DFT results

Task: estimate the DD-RSH-CAM result for a tungsten dopant on an arsenic site in alpha-As2Se3 (site 4e (3 × Se, mean bond length 2.43 Å)).
Answer: d_min(W–Se), q = +2 2.30 Å, off-center distance of the W dopant, charge state +2 0.84 Å, d_min(W–Se), q = +1 2.34 Å, off-center distance of the W dopant, charge state +1 0.47 Å, d_min(W–Se), q = 0 2.39 Å and off-center distance of the W dopant, charge state 0 0.90 Å

Task: estimate the HSE06 hybrid DFT result for a tungsten dopant on a zinc site in cubic ordered Mg0.25Zn0.75Se [P-43m] (chemically ordered alloy).
Answer: d_min(W–Se), q = +2 2.43 Å, off-center distance of the W dopant, charge state +2 0.01 Å, d_min(W–Se), q = +1 2.50 Å, off-center distance of the W dopant, charge state +1 0.02 Å, d_min(W–Se), q = 0 2.55 Å and off-center distance of the W dopant, charge state 0 0.01 Å